| Formula | System | Theory | Remark | Result |
|---|---|---|---|---|
| amorphous InGaZnO4 quenched at 270 K/ps | Zn atom (neighbours O at 1.86, 1.95 and 2.10 Å; H at 1.69 Å; nearest metal Zn at 2.70 Å; 1.69 Å from the defect) at an O vacancy holding one H (charge 0; as H on metal; the missing O was bonded to 1 In and 3 Zn; nearest metals Zn at 1.9 Å, Zn at 2.1 Å, Zn at 2.3 Å, In at 2.5 Å and Ga at 3.7 Å) | DFT-r2SCAN | a learned potential made the glass; the structure isn't a minimum in HSE06; this form is never the stable one in HSE06 | atomic s spin population ρ_s in the PAW sphere 0.003 electrons; on-site p spin magnetisation within the PAW radius 0.005 electrons; d component of the site-projected spin magnetisation (PAW sphere) 0.002 electrons |
| hydroxylated m-HfO2(-111) with terminal and bridging OH coverages of 2.3 and 2.3 nm⁻² | C atom (in C5H12CuSi; bonded to 3 H and Si; one of 3 alike) of the adsorbed product of the step O-H* + Cu(hfac)(vtms) → O-Cu(vtms)* + Hhfac (vtms = vinyltrimethylsilane), θ = 0.76 nm⁻² | PBEsol ΔSCF on r²SCAN+rVV10 geometries | not checked against measurements; the product may have lower forms | core-level C 1s binding-energy shift (relative to C bonded to 3 H and Si in gaseous Cu(hfac)(vtms)) -0.48 eV |